DFT results

Within DFT-PBE, tetragonal Mg2HgSeTe2 [I-4m2] (+2.4% biaxial strain in the (001) plane) (remark: without LO-TO splitting) is found to have a highest zone-center phonon frequency of 255 cm⁻¹.
A 2D sheet of MoSSe was studied in Stillinger-Weber (force field) (remark: without LO-TO splitting), where its highest zone-center phonon frequency equals 480 cm⁻¹.
cuprite Cu2O was studied in PET-OMat-S (machine-learned potential) (remark: without LO-TO splitting), where its highest zone-center phonon frequency equals 618 cm⁻¹. When it is measured, the highest zone-centre phonon is 79 meV (Γ4- (Γ15-) mode).
Within DFT-r2SCAN, B2 RuAl [Pm-3m] (remark: without LO-TO splitting) is found to have a highest zone-center phonon frequency of 325 cm⁻¹.
Within bond-order (force field), trigonal CdZnTe2 [P3m1] (-3% uniaxial strain along [11-20], other dimensions held) (remark: without LO-TO splitting) is found to have a highest zone-center phonon frequency of 234 cm⁻¹.
RbLiGe2 [Imm2] was studied in DFT-PBEsol (remark: without LO-TO splitting), where its highest zone-center phonon frequency equals 326 cm⁻¹.
cubic Na3AuO [Pm-3m] was studied in DFT-PBE (remark: doubtful; without LO-TO splitting), where its highest zone-center phonon frequency equals 450 cm⁻¹.
orthorhombic HfZr2Ti2N5 [Immm] was studied in PET-OMat-S (machine-learned potential) (remark: without LO-TO splitting), where its highest zone-center phonon frequency equals 574 cm⁻¹.
Within DFT-r2SCAN, TlSe-type TlInS2 [I4/mcm] (remark: without LO-TO splitting) is found to have a highest zone-center phonon frequency of 337 cm⁻¹.
Within SevenNet-0 (machine-learned potential), tetragonal BaLaAlO4 [I4mm] (on the lattice of SrLaAlO4) (remark: without LO-TO splitting) is found to have a highest zone-center phonon frequency of 622 cm⁻¹.
tetragonal K2ClF [P4/mmm] was studied in DFT (LDA) (remark: without LO-TO splitting), where its highest zone-center phonon frequency equals 251 cm⁻¹.
Within PET-OMAD-S (machine-learned potential), orthorhombic VPt2Si3 [Pmc21] (remark: without LO-TO splitting) is found to have a highest zone-center phonon frequency of 420 cm⁻¹.
Mn3AlC [Pm-3m] was studied in DFT-PBEsol (remark: doubtful; without LO-TO splitting), where its highest zone-center phonon frequency equals 760 cm⁻¹.
cubic Al4SbAs3 [P-43m] was studied in DFT-PBEsol (remark: without LO-TO splitting), where its highest zone-center phonon frequency equals 382 cm⁻¹.
Within DFT-PBEsol, Li2WO4 [Fd-3m] (+2.4% biaxial strain in the (001) plane) (remark: without LO-TO splitting) is found to have a highest zone-center phonon frequency of 920 cm⁻¹.
Co2Ni2SiGe [P3m1] was studied in PET-OMat-S (machine-learned potential) (remark: without LO-TO splitting), where its highest zone-center phonon frequency equals 363 cm⁻¹.